First-principles data

PBE predicts that rhombohedral ScFeO3 (space group #155) (remark: not the ground state) has a net moment of 1.0 μB per atom.